Simulation summary

[RPBE//r2SCAN+rVV10] GaN(10-10) terminated by one NH2 per top Ga and one H per top N, after NH2→Cl substitution of 6.1 per nm², reaction NH2(surface) + 1/2 Cl2(g) → Cl(surface) + 1/2 N2(g) + H2(g), simulation cell with a 0.99 nm² cross-section parallel to the surface (remark: not checked against measurements): average reaction energy from zero to this coverage = -0.94 eV
[HSE06//r2SCAN+rVV10] 4H-SiC(000-1), with one H on each top C atom, after adsorbing 1.0 O per nm², reaction H2O(g) → O(surface) + H2(g), 0.98 nm² cell (remark: r2SCAN+rVV10 missed its lab check on metals; a rebuilt layer, which a real surface needn't reach; on the hexagonally stacked one of this polytype's two terraces): average reaction energy from zero to this coverage = 1.05 eV